Simulation summary

According to DFT-HSE06, GaInS2Se(010) (Cm) (film thickness 5.7 Å) has an E_surf of 0.37 J m⁻².
At the DFT-r2SCAN level, Sc4Y(110) (I4/m) (film thickness 5.2 Å) shows an E_surf of 1.32 J m⁻².
According to r2SCAN+SOC, SnAgYTe3(100) (P2_1/m) (film thickness 8.5 Å) (remark: doubtful: it includes the strain energy of another functional's geometry) has an E_surf of 0.34 J m⁻².
According to DFT-PBEsol, NiIr4(100) (I4/m) (film thickness 11.9 Å) has an E_surf of 3.55 J m⁻².
According to DFT-PBEsol, ZnNiHf2N(101) (P4/nmm) (film thickness 13.0 Å) has an E_surf of 1.97 J m⁻².
According to DFT-r2SCAN, AuSrP(100) (I4_1md) (film thickness 8.5 Å) has an E_surf of 0.94 J m⁻².
According to rMS-RPBEl, Zr2Hf(10-10) (P6/mmm) (film thickness 8.6 Å) (remark: doubtful: it includes the strain energy of another functional's geometry) has an E_surf of 2.00 J m⁻².
At the DFT-HSE06 level, the (100) surface of Ni7Cu3 (C2/m) (12.3 Å film) (remark: doubtful: it includes the strain energy of another functional's geometry) shows an E_surf of 0.99 J m⁻².
At the HISS level, the (100) surface of CaRhSi (P4/nmm) (4.1 Å film) (remark: doubtful: it includes the strain energy of another functional's geometry) shows an E_surf of 1.28 J m⁻².
According to DFT-PBEsol, CuMgP(10-10) (P-62m) (film thickness 16.3 Å) has an E_surf of 1.18 J m⁻².
According to PET-OMat-S (machine-learned potential), ordered Mg0.2Cd0.8Se(100) (I-4) (film thickness 14.4 Å) has an E_surf of 0.54 J m⁻².
According to DFT-r2SCAN, the (11-20) surface of Y5N (R-3m) (3.5 Å film) has an E_surf of 1.13 J m⁻².
According to PET-OMat-S (machine-learned potential), Ga2Co3(110) (P4/mmm) (film thickness 7.9 Å) has an E_surf of 1.49 J m⁻².
According to DFT-HSE06, Al2InAs3(010) (Cc) (film thickness 6.2 Å) has an E_surf of 0.73 J m⁻².
According to SevenNet-l3i5 (machine-learned potential), BiPbK(10-10) (P6_3mc) (film thickness 12.1 Å) has an E_surf of 0.25 J m⁻².
According to r2SCAN+D3(BJ)-ATM, AgScSrSSe2(110) (Cmcm) (film thickness 3.8 Å) has an E_surf of 0.80 J m⁻².